DFT results

| Formula | Space group | System | Theory | Remark | Result |
|---|---|---|---|---|---|
| TiSi₂ (titanium silicide) | Cmcm | germanium dopant on a titanium site (Ge_{Ti}), rich limits from the elemental reference phases or the onset of spontaneous vacancy formation, neglecting secondary compound phases | RPBE on r2SCAN geometries | not checked against measurements | defect formation energy of dissolved Ge, Ti-rich chemical potentials, bulk Ge reference 4.38 eV; defect formation energy of dissolved Ge, Si-rich chemical potentials, bulk Ge reference 3.00 eV |
| zinc-blende GaAs | F-43m | C on As's site next to Te on As's site, in its lowest form at each charge | hybrid DFT (HSE06) | - | hydrostatic strain-induced shift in formation energy for charge state q = 0 at ΔV/V = -1.5% -108 meV; hydrostatic strain-induced shift in formation energy for charge state q = 0 at ΔV/V = +1.5% 103 meV; ΔE_f at -2% biaxial strain in the (001) plane, lowest-energy defect orientation, q = 0 -179 meV; ΔE_f at +2% biaxial strain in the (001) plane, lowest-energy defect orientation, q = 0 137 meV; formation enthalpy change of the defect in charge state 0 with uniaxial loading along [110] to -1% strain, preferred orientation -44 meV; formation enthalpy change of the defect in charge state 0 with uniaxial loading along [110] to +1% strain, preferred orientation 27 meV |
| a-Ga-Zn-O (cation ratio Ga:Zn = 2:1) | - | Ga atom (neighbours O at 1.83, 1.84 and 1.87 Å; H at 1.59 Å; nearest metal Ga at 2.90 Å; 1.59 Å from the defect) at an O vacancy holding one H (charge +1; as H on metal; the missing O was bonded to 2 Ga and 1 Zn; nearest metals Ga at 1.7 Å, Zn at 2.0 Å, Ga at 2.5 Å, Zn at 2.9 Å and Ga at 3.1 Å) | LAK on r2SCAN geometries | such values missed their lab check; a learned potential made the glass; includes a lasting rearrangement of the glass | NQCC C_Q for Ga-71 12.7 MHz; quadrupole asymmetry parameter η 0.16 |
| H loss from adsorbed CH₃OH to give CH₃O* and H* on Ru(0001) after preadsorption of 1.9 C5H5 per nm² | - | 1.59 nm² surface supercell | harmonic transition-state theory on r2SCAN+rVV10//rev-vdW-DF2 | the same calculation in rev-vdW-DF2 missed its lab check on clean surfaces' barriers | log10 k_fwd (s⁻¹) at 200 °C 9.0; log10 k_fwd (s⁻¹) at 300 °C 9.6; log10 k_fwd (s⁻¹) at 400 °C 10.0; log10 of the reverse rate constant in s⁻¹ at 300 °C, per site at unit coverages 2.5 |
| a-In-Zn-O (cation ratio In:Zn = 1:1) | - | O atom (bonded to 3 In; 3.55 Å from the defect) at an O vacancy (charge +2; the missing O was bonded to 4 In; nearest metals In at 2.2 Å, In at 2.3 Å, In at 2.4 Å, In at 2.8 Å and Zn at 3.2 Å) | HSE06 on r2SCAN geometries | such values missed their lab check; a learned potential made the glass | oxygen-17 quadrupolar coupling C_Q 5.01 MHz |
| reaction Al(acac)(CH3)2* → Al(CH3)2* + acac* on Al/Cu-terminated η2-CuAl(001) (axes b < c < a) | - | acac: acetylacetonate | r2SCAN+rVV10//rev-vdW-DF2 | this method puts whole depositions too far uphill | energy change of the surface reaction, each species adsorbed on its own 0.97 eV |
| alpha-quartz SiO₂ | P3₂21 | copper-carbon pair (Cuᵢ–C_{O}), spin state with total moment 1 μB for defect charge +2 and 2 μB for defect charge +1 | HISS | may be a broken-symmetry spin state; the spin is unsure; one vibration describes it poorly; such values missed their lab check | Huang–Rhys factor for lattice relaxation after the charge-state change +1 → +2, evaluated in charge state +2 58; effective phonon energy at charge +2, +2/+1 configuration coordinate 16 meV; Huang–Rhys factor for lattice relaxation after the charge-state change +2 → +1, evaluated in charge state +1 71; effective phonon energy at charge +1, +2/+1 configuration coordinate 12 meV; PL band width W(0 K) for electron capture by the +2 state 0.53 eV |
| amorphous In-Ga-Zn oxide (In:Ga:Zn = 2:1:1) | - | In atom (neighbours O at 2.13, 2.13, 2.21, 2.22, 2.28 and 2.30 Å; nearest metal Zn at 2.87 Å; 4.97 Å from the defect) at an O vacancy with one H 2.0 Å away (charge 0; as H on metal; the missing O was bonded to 1 In, 1 Ga and 1 Zn; the metals nearest to the vacant site are Ga at 1.7 Å, In at 2.3 Å, Zn at 2.6 Å, Zn at 2.9 Å and Ga at 3.4 Å) | HSE06 on r2SCAN geometries | a learned potential made the glass; this form is never the stable one in HSE06 | l = 0 component of the spin population in the atom's PAW augmentation sphere 0.003 electrons; p component of the local spin magnetization in the PAW sphere 0.002 electrons; d contribution to the atomic spin moment inside the PAW sphere 0.001 electrons |
| amorphous In-Ga oxide (In:Ga = 1:2) | - | O atom (bonded to 1 In and 2 Ga; 3.51 Å from the defect) at interstitial H (charge -1; as a hydroxyl; nearest metals Ga at 2.4 Å, Ga at 2.5 Å, Ga at 2.7 Å, Ga at 2.8 Å and In at 3.2 Å) | DFT (r2SCAN) | not checked against measurements; a learned potential made the glass; it may ionize in a larger cell; metals trap two of the electrons, and in HSE06 such forms are almost never as stable as charge +1; without the cell's charged background, about 0.2 eV higher per unit of positive charge; with the core hole its sign may differ | initial-state ΔBE(O 1s) vs. the O mean in the defect-free film -0.13 eV; O 1s binding energy shift in the initial-state approximation, relative to the same atom without the defect -0.01 eV |
| Si3Ge (P-4m2) with In on 0.521% of the Si sites (1.9×10²⁰ cm⁻³) | - | ordered alloy, periodic array of neutral dopants, site beside 2 Si and 2 Ge, at the undoped r2SCAN lattice, site symmetry mm2, no spin-orbit coupling | TASK on r2SCAN geometries | the same calculation in HSE06 missed its lab check; another form is close in energy, and other methods may prefer it | optical effective mass m*_opt (undoped host, rigid bands, same hole concentration) 0.286 m_0; unscreened ħω_p (undoped host, rigid bands, same hole concentration) 0.952 eV |
| OH/4H-SiC(0001) (1 ML, Si on-top sites) | - | band of the O-H stretch of weakly hydrogen-bonded OH bonded to Si (6 modes per cell) at the reacting site after the step O-H* + MoO2Cl2 → O-MoO2Cl* + HCl, 1.0 nm² supercell | DFT (PBEsol) | not checked against measurements; an idealized termination; the product may have lower forms; rough, from few k-points | IR intensity per cell summed over both in-plane directions 2500 km/mol |
| monoclinic ZrO2 | P21/c | Sc on Zr's site next to interstitial H, charge -1, spin 1/2, about C1 symmetry | PBEsol on HSE06 geometries | this charge is never the stable one | integrated spin density summed over all H sites 0.05 electrons; integrated spin density summed over all O sites 0.29 electrons; integrated spin density summed over all Sc sites 0.01 electrons; integrated spin density summed over all Zr sites 0.65 electrons |